Computed values

rhombohedral AlBiO$_3$ (No. 160), under an applied pressure of 2.5 GPa | r2SCAN+D4 (remark: doubtful: it includes the strain energy of another functional's geometry) | enthalpy relative to the R3c structure: 8.280 meV/atom